First-principles data

Formula, Space group, Method, Remark, Result
orthorhombic magnesium selenite, "Pnma, orthorhombic", r2SCAN shifted to the HSE06 gap, -, onset of direct absorption at 1 per μm 5.95 eV; computed onset above band gap 0.33 eV; onset of direct absorption at 10 per μm 6.13 eV; direct absorption at 589 nm 0.00 per μm; efficiency of an ideal solar cell 0.5 μm thick by direct absorption 0.0 %
orthorhombic Fr2PuO3, "Cmc2_1, orthorhombic", r2SCAN+U, -, largest spin moment within a sphere 3.26 μB; best other order less best altermagnet -0.4 meV per magnetic atom
orthorhombic Ti5AuZn6, "Immm, orthorhombic", r2SCAN, -, net moment 0.08 μB per atom
Ba3Ag2Si2, C2/m, r2SCAN, -, plasma frequency 2.35 eV; rms Fermi velocity 3.14 ×10⁵ m/s; resistivity times mean free path 30.3 ×10⁻¹⁶ Ω m²; lowest plasma frequency 1.20 eV; highest plasma frequency 2.81 eV; resistivity times mean free path along best axis 22.4 ×10⁻¹⁶ Ω m²
orthorhombic Cr3BO6, "Pnma, orthorhombic", r2SCAN+U shifted to the HSE06 gap, -, refractive index at 589 nm (along a) 2.15; refractive index at 589 nm (along b) 2.15; refractive index at 589 nm (along c) 2.13
monoclinic IrPdPt, "C2/m, monoclinic", r2SCAN, -, colour CIELAB (L*) 91; colour CIELAB (a*) -1; colour CIELAB (b*) 2; colour CIELAB (C*) 2
monoclinic Cs3PuBr7, "Cm, monoclinic", r2SCAN+rVV10, -, volume 41.0 Å³ per atom
orthorhombic NaPdGaO4, "Imma, orthorhombic", r2SCAN, -, "electrons per atom (filled shells, Pd 4d) 7.9; band centre from the valence band top (filled shells, Pd 4d) -3.61 eV; electrons per atom (filled shells, Ga 4s) 0.5; band centre from the valence band top (filled shells, Ga 4s) -5.33 eV; electrons per atom (filled shells, Ga 4p) 0.7; band centre from the valence band top (filled shells, Ga 4p) -3.72 eV"
LaNiCuAl, R3m, r2SCAN, -, quadrupole coupling size (Ni) 28.8 MHz; highest NQR line (Ni) 14.4 MHz; field gradient Vzz (Cu) 7.99 ×10²¹ V/m²; field gradient's asymmetry (Cu) 0.00; quadrupole coupling size (Cu) 42.5 MHz; highest NQR line (Cu) 21.2 MHz
triclinic C8H20N6NiS2, "P-1, triclinic", r2SCAN+rVV10, -, electron mass (at 2° from [101]) 2.2 m_e; electron mass (at 8° from the normal to the ac plane) 4.7 m_e; electron mass (at 20° from [10−1]) 40 m_e
tetragonal SmPaGe2O8, "I-4m2, tetragonal", r2SCAN, 4f levels left out, computed least direct gap 3.53 eV; computed band gap with spin-orbit coupling 3.10 eV; computed least direct gap with spin-orbit coupling 3.13 eV
orthorhombic K5AuO2I2, "Pbam, orthorhombic", r2SCAN+rVV10, -, mean electron mass 0.78 electron masses
monoclinic KAgMgCl6, "C2, monoclinic", r2SCAN+rVV10 shifted to the HSE06 gap, -, refractive index at 589 nm (along b) 0.49; refractive index at 589 nm (at 40° from c) 0.79; refractive index at 589 nm (at 34° from a) 1.57
monoclinic Hf(AsO4)F, "C2/m, monoclinic", r2SCAN, -, nearest neighbours (As–O) 1.65 Å; nearest neighbours (Hf–O) 2.05 Å; nearest neighbours (Hf–F) 2.08 Å
Ba2Ag5Zn4, C2/m, r2SCAN, -, states at the Fermi level 0.39 per eV per atom
orthorhombic Cs5AsS4Cl2, "Amm2, orthorhombic", r2SCAN+rVV10 shifted to the HSE06 gap, -, refractive index at long wavelengths 1.78; electronic permittivity 3.17; refractive index at 589 nm 1.82; birefringence at long wavelengths 0.014; birefringence at 589 nm 0.015; Abbe number 24